We ran PBEsol on KLaZr2O6 (space group Amm2) (on the lattice of KLaTi2O6) and found that its mean distance to the nearest neighbour is 2.069 Å and its mean distance from the Zr site to its 6 nearest neighbours is 1.974 Å.
When Ca2AlTaO6 (space group No. 87) (-3% uniaxial strain along [100], other dimensions held) is calculated with LDA, the mean distance to the nearest neighbour is 1.967 Å, the shortest distance from Al to its first shell of neighbours is 1.849 Å and the longest distance from Al to its first shell of neighbours is 1.873 Å.
We ran PBE+D3(BJ) on ZrPt3Se5Te3 (space group No. 156) (+2% biaxial strain in the (0001) plane, other dimensions held) and found that its mean distance to the nearest neighbour is 2.650 Å, its shortest distance from Se to its first shell of neighbours is 2.568 Å and its longest distance from Se to its first shell of neighbours is 2.743 Å.
We ran PBEsol on AlNi (space group P4/mmm) (on the lattice of AlCu) and found that its mean distance to the nearest neighbour is 2.573 Å and its mean distance from the Ni site to its 14 nearest neighbours is 2.741 Å.
We ran r2SCAN on SnSi5 (space group No. 156) (+3.6% shear strain between [0001] and [11-20]) and found that its mean distance to the nearest neighbour is 2.383 Å, its shortest distance from Sn to its first shell of neighbours is 2.498 Å and its longest distance from Sn to its first shell of neighbours is 2.597 Å.
We ran PBE on MgZnO2 (space group No. 156) (+3.6% biaxial strain in the (0001) plane, other dimensions held) and found that its mean distance to the nearest neighbour is 2.042 Å, its shortest distance from Mg to its first shell of neighbours is 2.043 Å and its longest distance from Mg to its first shell of neighbours is 2.043 Å.
We ran PBEsol on W2MoN3 (space group No. 146) (+1.6% biaxial strain in the (0001) plane, other dimensions held) and found that its mean distance to the nearest neighbour is 1.995 Å, its shortest distance from W to its first shell of neighbours is 1.989 Å and its longest distance from W to its first shell of neighbours is 2.081 Å.
We ran PBE on an atomically thin sheet of InSbSe3 (on the lattice of BiSbSe3) and found that its mean distance to the nearest neighbour is 2.806 Å, its height between the outermost atoms is 6.470 Å and its mean distance from the In site to its 6 nearest neighbours is 2.849 Å.